First-principles data

## InGeSe3 (P-31m, trigonal), (10-12)-oriented surface, terminated by Se over Se, InGe, Se and Se
r2SCAN+rVV10 results
directionally averaged tensile surface stress: 0.3 N/m

## La6PS5 (C2/m), (131) surface, ending in La6PS5 over La6PS5
r2SCAN+rVV10 results
directionally averaged tensile surface stress: 1.2 N/m

## AgP2 (P21/c, monoclinic), (10-1)-oriented surface, terminated by P over P and Ag
r²SCAN results
directionally averaged tensile surface stress: 0.9 N/m

## Ga6Ta10C (P-31m, trigonal), (10-11)-oriented surface, terminated by a half-occupied layer of Ta2C over TaGa
r²SCAN results
directionally averaged tensile surface stress: 2.1 N/m

## Mo5Ge3 (I4/mcm, tetragonal), (110)-oriented surface, terminated by a half-occupied layer of Ge over 2 Mo
r²SCAN results
directionally averaged tensile surface stress: 3.0 N/m

## CuAgS (Pnma, orthorhombic), (001)-oriented surface, terminated by S over Ag
r²SCAN results
directionally averaged tensile surface stress: -0.4 N/m

## V2Si (Pnma, orthorhombic), (001)-oriented surface, terminated by V over Si
r²SCAN results
directionally averaged tensile surface stress: 0.5 N/m

## Mn (P4132), (100) surface, ending in 2 Mn over Mn
r²SCAN results
directionally averaged tensile surface stress: 0.3 N/m

## clinosafflorite (CoAs2), (100)-oriented surface, terminated by As over Co
r²SCAN results
directionally averaged tensile surface stress: -0.3 N/m

## ZrRh4Zn2Ga (P4/mmm), (101) surface, ending in half a plane of Zn over Rh
r²SCAN results
directionally averaged tensile surface stress: 1.5 N/m

## ullmannite NiSbS, (100)-oriented surface, terminated by SbS over Ni
r²SCAN results
directionally averaged tensile surface stress: 2.2 N/m

## Ca3SiN3F (C2/c, monoclinic), (001)-oriented surface, terminated by CaF over N
r²SCAN results
remark: The ionisation energy lies outside the usual range, so it may be wrong
directionally averaged tensile surface stress: 0.5 N/m

## InRhY (P-62m, hexagonal), (10-10)-oriented surface, terminated by Y over Rh
r²SCAN results
directionally averaged tensile surface stress: 0.9 N/m

## AuNb (Cmme, orthorhombic), (110)-oriented surface, terminated by AuNb over AuNb
r²SCAN results
directionally averaged tensile surface stress: 2.4 N/m

## Na6ZnSn2 (C2/m), (001) surface, ending in Na over Na and Sn
r²SCAN results
directionally averaged tensile surface stress: 0.2 N/m

## CoVB3 (Cmcm, orthorhombic), (010)-oriented surface, terminated by Co over B
r²SCAN results
directionally averaged tensile surface stress: 3.8 N/m

## C8H8NO9Pr (P-1, triclinic), (1-10)-oriented surface, terminated by a half-occupied layer of H over C, H, HO, 2 H, CO, C and CHO3
r2SCAN+rVV10 results
remark: 4f levels left out
directionally averaged tensile surface stress: 0.6 N/m

## BaPr2MnS5 (I4/mcm), (001) surface, ending in half a plane of BaMn over 2 S
r²SCAN results
remark: 4f levels left out
directionally averaged tensile surface stress: -0.6 N/m

## PtLi2 (P6/mmm, hexagonal), (11-20)-oriented surface, terminated by PtLi2 over PtLi2
r²SCAN results
directionally averaged tensile surface stress: 0.2 N/m

## monoclinic Co2NiSe4 (C2/m, monoclinic), (001)-oriented surface, terminated by a half-occupied layer of Se over a half-occupied layer of Ni, a half-occupied layer of Se and Co
r²SCAN results
directionally averaged tensile surface stress: 1.1 N/m

## ZnPdY (Pnma, orthorhombic), (001)-oriented surface, terminated by Y over Pd
r²SCAN results
directionally averaged tensile surface stress: 0.8 N/m

## tetragonal YSF, (001)-oriented surface, terminated by S over Y
r²SCAN results
directionally averaged tensile surface stress: 3.3 N/m

## alpha-Bi2O3 (P21/c, monoclinic), (11-1)-oriented surface, terminated by O over Bi, Bi, O and BiO2
r²SCAN results
directionally averaged tensile surface stress: -0.1 N/m

## L12 IrMn3, (111)-oriented surface, terminated by IrMn3 over IrMn3
r²SCAN results
directionally averaged tensile surface stress: 1.1 N/m